Simulation summary

| formula | space group | system | theory | result |
|---|---|---|---|---|
| Nb4WSe10 | R3m | +3% biaxial strain in the (0001) plane, other dimensions held | GFN1-xTB (tight binding) | calculated band gap 0.0 eV |
| WMoRuCo3 | R3m | - | r2SCAN meta-GGA | density of states within about 0.2 eV of the Fermi energy 0.859 states/eV per atom; spin polarisation of the electronic states near the Fermi level -21.21 %; maximum spin magnetic moment on a single atom 1.676 μB |
| HfGeW2Si2 | Amm2 | - | MACE-MPA-0 (machine-learned potential) | E_f 0.0 eV/atom |
| Cl | Fmmm | - | HSE06+D3 | calculated band gap 3.5 eV |
| Zn2GaAl | C2/m | -1.2% biaxial strain in the (001) plane | r2SCAN meta-GGA | longest center-to-vertex distance in the Al coordination polyhedron 2.853 Å; relative change in the (001) interplanar spacing 0.877 % |
| La4PTe2O | P2/m | - | MACE-MPA-0 (machine-learned potential) | lowest zone-centre optic mode frequency (negative when imaginary) 51.10 1/cm |
| Al3SbO7 | R3m | - | HSE06 hybrid DFT | calculated minimum vertical band gap 4.311 eV; directional harmonic mean hole mass ⟨1/mh*⟩⁻¹ 2.440 m_0 |
| CaZn3In | I4mm | -1% biaxial strain in the (100) plane | DFT (PBEsol) | calculated band gap 0.0 eV |